one W adatom on freestanding perfect h-BN monolayer with the in-plane lattice expanded by 6% biaxially (where it lands) was studied in r2SCAN+rVV10 (remark: this method missed its lab check), where its out-of-plane distance from the center plane of the sheet equals 2.47 Å.
The reaction H(surface) + HI(g) → I(surface) + H2(g) on Ge(111) with top-site H termination (one H per top Ge atom) and 2.4 I per nm² substituted for H (1.25 nm² cell) was studied in rev-vdW-DF2//r2SCAN+rVV10 (remark: r2SCAN+rVV10 missed its lab check on metals), where its integral reaction energy at this coverage, averaged from zero coverage equals -1.08 eV and its average ΔE of reaction over the coverage range from 0.8 per nm² to the present coverage equals -1.07 eV.
The reaction O-SiHMe2* + H → O-SiHMe(CH2)* + H2 (hydrogen abstraction by a radical; following O-H* + SiH2Me2 → O-SiHMe2* + H2; the grafted Si is bonded to one O of the surface) on α-cristobalite SiO2(101) surface with 4.9 single silanol groups/nm² (1.63 nm² cell) was studied in rev-vdW-DF2//r2SCAN+rVV10 (remark: not checked against measurements), where its net energy change from isolated reactants to isolated products equals -0.15 eV, its ΔE_rxn from separated reactants to products still adsorbed on the surface equals -0.18 eV and its gaseous product desorption energy equals 0.03 eV.
the second transition state in the aqueous cleavage of the Sn-O bond of Sn(CH3)(OH)2-OSn(OH)2CH3 (a cluster model of a tin-oxo resist) by two HF (3 further explicit waters, etchant at 1 mol/L, its parts already together, a path on which the metal first binds the new group; at this point: 2 H transfers) was studied in B3LYP-D4/C-PCM, where its Sn-O bond distance (bond to the leaving group) equals 2.041 Å and its magnitude of the unstable-mode frequency equals 674 cm⁻¹.